Calculated properties

2D NbOI₂ (monolayer, NbOI₂ prototype), biaxial strain of -2%, optimized from a polar starting geometry
functional: r²SCAN+rVV10
remark: this method missed its lab check; it has no polar well
polar displacement of the metals along the metal-oxygen chain axis: 0.000 Å

180° ferroelectric domain wall parallel to (100) in the polar orthorhombic (Pca2_1) phase of HfO₂, with the tetragonal pattern reversed and the polar layers in register, at +2% biaxial strain across the polar axis
functional: DFT-r2SCAN
remark: not checked against measurements
wall energy: 374.1 mJ/m²
coherent wall-motion barrier per step with O passing through the cation plane: 24.1 mJ/m²
change in polarization across the wall, with oxygen crossing the cation plane: 145.9 μC/cm2

Ta(CH₃NCH₂)(N(CH₃)₂) adsorbed at the Al-terminated (110) face of Al₃Ta
functional: rev-vdW-DF2
nearest-neighbour distance from adsorbate Ta to surface Ta: 2.67 Å
nearest-neighbour Ta_ads–Al_surf distance: 2.79 Å
nearest-neighbour N_ads–Al_surf distance: 1.96 Å
Ta–C bond length in the adsorbate: 2.19 Å
longest Ta–N bond in the adsorbed species: 2.15 Å
longest C–N bond in the adsorbed species: 1.48 Å

gas-phase dissociation TaCl3(OiPr) → TaCl2(OiPr) + Cl
functional: ωB97M-V//ωB97X-D3(BJ)
remark: not checked against measurements; spin-contaminated
bond dissociation energy at 0 K: 4.24 eV

SiH4 adsorbed on Si-terminated ZrSi2(021) (axes c < a < b)
functional: detailed balance with unit sticking on optB88-vdW//rev-vdW-DF2
remark: the same calculation in rev-vdW-DF2 missed its lab check on binding energies
log10 k_des(200 °C) in s⁻¹: 11.5
log10 k_des(300 °C) in s⁻¹: 12.0
log10 k_des(400 °C) in s⁻¹: 12.3

gaseous GaF3, name: gallium trifluoride
functional: ωB97X-D3(BJ)
harm. freq. (mode 1/6, ascending): 183 cm⁻¹
harm. freq. (mode 2/6, ascending): 186 cm⁻¹
harm. freq. (mode 3/6, ascending): 205 cm⁻¹
harm. freq. (mode 4/6, ascending): 673 cm⁻¹
harm. freq. (mode 5/6, ascending): 753 cm⁻¹
harm. freq. (mode 6/6, ascending): 754 cm⁻¹

isolated neutral Mg–Al diatomic system, lowest state found, referenced to the free atoms
functional: scalar-relativistic PBE0
remark: not checked against measurements
pair interaction energy at an interatomic distance of 2.4 Å: -0.053 eV
pair interaction energy at an interatomic distance of 2.6 Å: -0.368 eV

cubic TaC [Fm3̄m, No. 225], V_Ta–O complex, O coordinated to 5 Ta, host C in off-lattice positions
functional: DFT-r2SCAN
remark: not checked against measurements
binding energy E_b between the vacancy and the O interstitial (zero-point vibrations omitted, positive if binding is favourable): 2.81 eV
interstitial O–vacancy binding energy including zero-point energy (positive = attractive): 2.86 eV

the reaction MoOCl4* + SiCl3* → MoOCl3* + SiCl4* on Si-terminated tetragonal MoSi2(112)
functional: rev-vdW-DF2
remark: a lower path, on which other bonds change too, may exist; a much lower path may exist; further bonds break past the saddle
breaking Mo-Cl bond distance at the TS: 3.54 Å
d_TS(Cl-Si), forming bond: 2.68 Å
magnitude of the imaginary frequency at the transition state in the rigid-slab approximation: 63 cm⁻¹
net Bader charge of the adsorbate at the transition state: -1.90 e
change in forward activation energy on including zero-point energy: -0.04 eV

cubic Pt [Fm3̄m, No. 225], Li_Pt at the unstable stacking fault along the 1/6[112̄] slip path on (111)
functional: RPBE on r²SCAN geometries
remark: not checked against measurements
E_seg at the site nearest the fault plane, negative for binding: 0.042 eV
ΔE_seg (most favorable site near the fault, negative = segregation favored): -0.042 eV

gaseous PbMe⁻, triplet, anion of: methyllead
functional: r²SCAN-D4//ωB97X-D3(BJ)
remark: the singlet is spin-contaminated, so the true gap is probably about twice this
singlet energy relative to the triplet (without ZPE): 0.21 eV

gas-phase dissociative electron attachment e⁻ + RuMeCl2 → RuCl2⁻ + CH3
functional: PBE0-D3(BJ)//ωB97X-D3(BJ)
remark: not checked against measurements
thermodynamic energy threshold E_thr at 0 K: -0.57 eV

isolated neutral I–Ir diatomic system, lowest state found, referenced to the free atoms
functional: scalar-relativistic ωB97M-V
remark: not checked against measurements
pair interaction energy at an interatomic distance of 0.9 Å: 514.8 eV
pair interaction energy at an interatomic distance of 1 Å: 326.1 eV
pair interaction energy at an interatomic distance of 1.1 Å: 209.2 eV

gaseous FeI2(CO)2, name: dicarbonyldiiodoiron
functional: B2GP-PLYP-D3(BJ)//ωB97X-D3(BJ)
remark: a ground state's spin is unsure
triplet–quintet electronic energy gap, E(triplet) − E(quintet): 0.19 eV

Co segregant at the O-terminated Mo(110)/SiO₂(0001) coincidence interface (SiO₂ as α-quartz), on the most loosely packed Mo site, 1.19 nm²/solute, 17:6 matched surface cells, rotated 4.7°, SiO₂ strained by -0.9%/-4.3%
functional: DFT-r2SCAN
remark: not checked against measurements; an idealized interface, with no sites tried inside the SiO2; the partner has distorted
E_seg vs. substitutional solute in bulk Mo (E_seg < 0: segregation favored): 0.13 eV

bare Cu(111) vs. methylated amorphous SiO₂ standing in for SiOCH, σ(Si-CH₃) = 2.8 nm⁻², σ(OH) = 1.4 nm⁻², initial uptake of bis(ethylcyclopentadienyl)ruthenium after the inhibitor butanethiol (100 Pa; a full layer wherever it stays), P_prec = 10 Pa
functional: transition-state theory on optB88-vdW//r²SCAN+rVV10 (no better than guessing on published processes)
remark: r2SCAN+rVV10 missed its lab check on sticking probabilities; first steps on ideal surfaces, not a film's selectivity; one patch of a glass that a learned potential made; the limits are for a further step that takes 1 s or no time; the slab may have a lower form; this approach missed its lab check on selectivity; uptake on Cu(111) is rough; uptake on SiOCH may be too high
lower bound on log10 of the ratio of uptake rates, Cu(111) to SiOCH, at 150 °C: -19.3
orders of magnitude by which uptake on Cu(111) is faster than on SiOCH at 150 °C, upper limit: -15.6